Calculated properties

Calculations on an O atom (bonded to 3 In; 3.00 Å from the defect) at an O vacancy (charge 0; the missing O was bonded to 3 In; nearest metals In at 1.8 Å, In at 2.0 Å, In at 2.6 Å, In at 3.5 Å and In at 3.8 Å) in non-crystalline In2O3 with LAK on r2SCAN geometries (remark: such values missed their lab check; a learned potential made the glass; the structure isn't a minimum in HSE06) yield a nuclear quadrupole coupling constant C_Q of ¹⁷O of 4.99 MHz. Calculations on the La_Hf–S_O complex in monoclinic HfO2 (P2_1/c) (charge +1, on the O site with 3 Hf at 2.04 to 2.14 Å, atom: Hf with 6 O at 2.03 to 2.26 Å and 1 S at 2.52 Å, 2.3 Å from the defect) with DFT-r2SCAN yield a Hf Bader charge q (ground state) of 2.54 e and a change in Hf Bader charge relative to the perfect crystal of -0.11 e. Calculations on the neutral complex [Sb(C2H3O2)2(OH)(H2O)] in water (seesaw, singlet, ligand bound by 2 carboxyl O; ligand, in any protonation state: acetate) with ωB97M-V/SMD//B3LYP-D4 with 12 explicit outer waters yield a net IAO charge on the outer-sphere waters of -0.06 e. With HSE06 on r2SCAN geometries, we obtain for a Ga atom (bonded to 5 O; 3.39 Å from the defect) at an O vacancy holding one H (charge -1; as H on metal; the missing O was bonded to 1 In and 2 Ga; nearest metals Ga at 1.7 Å, Ga at 2.1 Å, Ga at 2.5 Å, In at 3.2 Å and In at 3.4 Å) in non-crystalline In–Ga–Zn oxide with [In]:[Ga]:[Zn] = 1:2:1 (remark: such values missed their lab check; a learned potential made the glass; metals trap two of the electrons, and in HSE06 such forms are almost never as stable as charge +1; includes a lasting rearrangement of the glass) a ⁷¹Ga QCC (C_Q) of -17.5 MHz. With HISS, we obtain for O-vacancy defect near the interface of an amorphous HfO2 film on amorphous Al2O3 (0.1 Å into the amorphous Al2O3 from interface 1, at a site bonded to 1 Al + 2 Hf) (remark: one site in one model; a metastable level in HSE06; a nearby site is lower; a lower state of another sort isn't counted; the same calculation in HSE06 missed its lab check) an E(+1/0) − EV, with EV of amorphous HfO2 of 4.62 eV. Calculations on a Re_W center in 2H-WSe2 (2H polytype, at the measured lattice, charge -1, atom: Se with 2 W at 2.52 to 2.56 Å and 1 Re at 2.55 Å, 2.5 Å from the defect) with DFT-r2SCAN yield a Se Bader charge q (ground state) of -0.50 e and a change in Se Bader charge relative to the perfect crystal of 0.04 e. Calculations on layered hexagonal phase of AlN containing gallium at 4.17% and lanthanum at 4.17% of the cation sites, constrained to stay flat (stress-free, one quasi-random Al44Ga2La2N48 cell) with DFT-r2SCAN (remark: not checked against measurements) yield a lattice constant a of 3.335 Å and a unit-cell parameter c of 4.266 Å. Calculations on the As_N–N_i complex in alpha-GaN (net spin 0 μB at charge +1 and 1 μB at charge 0, in a metastable form at charge +1) with HISS (remark: the pair isn't bound at some charges; such values missed their lab check) yield a reorganisation energy λ for q = +1, starting at the q = 0 equilibrium geometry of 0.51 eV, a Huang–Rhys factor on the q = +1 potential energy surface, starting from the q = 0 structure of 9.5, a 1D effective phonon energy ħΩ, charge +1, +1/0 CCD of 46 meV, a reorganisation energy λ for q = 0, starting at the q = +1 equilibrium geometry of 0.54 eV, a Huang–Rhys factor on the q = 0 potential energy surface, starting from the q = +1 structure of 9.8 and a 1D effective phonon energy ħΩ, charge 0, +1/0 CCD of 48 meV. With r2SCAN on HSE06 geometries, we obtain for a Hg_Si center in 4H-SiC (P6_3mc) (4H polytype, charge +1, spin 3/2, on the hexagonal site of Si, about C3v symmetry, nucleus: C with 4 Si at 1.88 to 1.89 Å, 2.88 Å from the atom with the most spin, mean of 6 alike) a spin density integrated over the atom's Voronoi cell of 0.044 electrons. With r2SCAN+rVV10, we obtain for α-SiO2(0001) (quartz, bare siloxane termination + 7.0 adsorbed HCl per nm²) (1.44 nm² cell) (remark: a rebuilt layer, which a real surface needn't reach) a back bonds broken per computational cell of 20. With r2SCAN-D4//ωB97X-D3(BJ), we obtain for the gas-phase dissociative electron attachment e⁻ + TiPh(OMe)3 → Ti(OMe)3 + Ph⁻ (remark: not checked against measurements) a 0 K thermochemical limit for the reaction of 2.00 eV. Calculations on the ML BN/ML Ga2Se3 vdW heterostructure (Ga2Se3 in the polar α-In2Se3 phase) (√7×√7 on √3×√3 cells, rotated by 11°, the polar layer strained to fit, the polar layer's dipole towards BN, which lies on its fourfold side) with rev-vdW-DF2 (remark: not checked against measurements; sensitive to the choice of valence shells) yield an interlayer adhesion energy of 14.77 meV/Å² and an interlayer spacing d (between the facing atomic planes) of 3.470 Å. With r2SCAN+rVV10//rev-vdW-DF2, we obtain for AlCl3 adsorbed on Ir(111) already carrying 4.8 AlCl adsorbates per square nanometre (1.03 nm² cell) (remark: the same calculation in rev-vdW-DF2 missed its lab check on clean surfaces; an adsorbed state may be short-lived) an adsorbate binding energy (negative = attractive) of -2.39 eV and a ΔE_ads relative to the clean surface (positive = weaker adsorption) of 0.07 eV. Calculations on a Ta_B center in c-BN (charge +2) with PBEsol (partly with r2SCAN force constants) + T-matrix (remark: not checked against measurements; the defect's scattering is probably a little low; a charged defect's resonance can depend on the cell's size; from a small supercell, whose images affect the defect strongly) yield a lowest resonance frequency of phonon scattering from scattering phase shifts, sharp and broad resonances alike of 3.7 THz. With DD-PBE0 on HSE06 geometries, we obtain for Mg on Hf's site next to a vacancy of O in HfZrO4 (Pc) (polar orthorhombic phase, Hf and Zr in alternate (001) planes, charge -1, spin 1/2, on the O site with 2 Hf and 1 Zr at a mean 2.11 Å, about C1 symmetry, nucleus: Mg with 5 O at 2.09 to 2.19 Å, part of the defect, 3.97 Å from the atom with the most spin) a ²⁵Mg quadrupolar coupling constant CQ of -7.50 MHz and a spin density integrated over the atom's Voronoi cell of 0.113 electrons. Calculations on pristine Cu2O(111) after adsorption of 2.4 HCl/nm² (1.24 nm² cell) with HSE06//r2SCAN+rVV10 (remark: a rebuilt layer, which a real surface needn't reach) yield a shift of the vacuum level from the unmodified surface, relative to the potential deep in the slab of -0.15 eV. Calculations on a H_As center in tetragonal ordered AlSb0.5As0.5 (P-4m2) (an ordered alloy) with DD-RSH-CAM (remark: a charge may not be stable; a further charge may be stable) yield a lowest stable charge state q of -2 e. Calculations on polar o-HfO2 with 6.25% of the cations replaced by Nd and 1.56% of the O sites left vacant as compensation ((111) film at -2% biaxial strain, one quasi-random Hf30Nd2O63 cell, uniform polarization reversal through the tetragonal structure) with DFT-r2SCAN (remark: not checked against measurements) yield a polarization reversal barrier of 65.4 meV per formula unit, an energy of the switched state relative to the initial state, with the dopant sites unchanged of 43.5 meV per formula unit and a spontaneous polarisation along c, taken as half the switched charge of 48.4 μC cm⁻². Calculations on the aqueous cleavage of the Si-N bond of Si(CH2SiH3)(OH)2-NHSiH3 (a cluster model of SiCN) by H2PO4⁻ (3 further explicit waters, etchant at 1 mol/L, associative path) with PBE0-D3(BJ)/SMD//B3LYP-D4 (remark: this method missed its lab check) yield a Gibbs free energy of association of the separated reactants into the reactant complex at 25 °C of 8.1 kJ mol⁻¹, a G_rel of the 1st TS (forming Si–O bond, 25 °C, zero at separated reactants) of 58.5 kJ mol⁻¹, a free energy of the adduct intermediate relative to the isolated reactants at 25 °C of 9.5 kJ mol⁻¹ and a ΔGPC relative to isolated reactants (T = 25 °C) of -34.9 kJ mol⁻¹. Calculations on a primary knock-on tellurium atom in Sb2 Te3 (tetradymite structure, bonded to 6 Sb, 140-atom cell at 0 K, at r2SCAN+rVV10's lattice, kicked about 3° off [10-10], 36° from pointing at a bonded neighbour, on a line that passes 1.9 Å from the Sb atom 2.6 Å ahead, one trajectory after a recoil of 10.9 eV) with r2SCAN molecular dynamics yield an E_kin of the PKA at 82.1 fs of 2.01 eV, an E_kin of the PKA at 118.16 fs of 0.35 eV, an E_kin of the PKA at 178.16 fs of 0.19 eV, an E_kin of the PKA at 260.66 fs of 0.70 eV, an E_kin of the PKA at 395.59 fs of 1.44 eV and an E_kin of the PKA at 590.59 fs of 0.16 eV. With rev-vdW-DF2, we obtain for the band of the Al-O stretch of OH bonded to two Al (one mode per cell) at the reacting site after the step O-H* + SiCl4 → O-SiCl3* + HCl on hydroxylated α-Al2O3(0001) with a bridging OH density of 15.3 nm⁻² (1.4 nm² cell) (remark: not checked against measurements; the product may have lower forms; less sure, as it couples to atoms that were held) an out-of-plane IR intensity per cell of 24 km/mol. With RPBE, we obtain for Au 5-atom cluster supported on TiN(111) with a complete F layer occupying the next layer of N sites (lowest form found, unreacted with the surface) (remark: the same calculation in r2SCAN+rVV10 missed its lab check; a larger cell may hold a lower, longer shape; rests on an intact structure that is metastable against reacting with the surface; the program warned about an electronic state; a cluster changed between flat and heaped in this method; the heaped form may be barely stable, or a saddle; an idealized termination) an energy to split into supported clusters of 3 and 2 atoms of 1.83 eV. With r2SCAN on r2SCAN+rVV10 geometries, we obtain for the reaction Si-N + H2 → Si-H + H-N of one molecule with one Si-N bond in hydrogenated amorphous SiCN with 21 atomic percent hydrogen (simulated as Si46N32C26H28) (at one 1.74 Å bond picked as typical, with the attacked Si bonded to 2 N and 2 C, and the leaving N to 3 Si at angles of 90° and 129° to the bond) (remark: barely checked against measurements; the glass is a bond-switching model; other bonds change too; this glass's gap and easiest reactions may be those of defects; probably about 0.2 eV too low, to judge by coupled cluster on molecules; the highest of 2 saddles; the attacked bond doesn't fully break) a ΔE‡ (relative to the separated gas molecule and glass) of 2.53 eV and a transition-state energy above the molecule's lowest state beside the bond of 0.86 eV. With r2SCAN on PBEsol geometries, we obtain for non-crystalline Ti54Al36N10 (melt-quenched) (remark: a learned potential made the glass) a N(EF) of 0.74 states/(eV atom).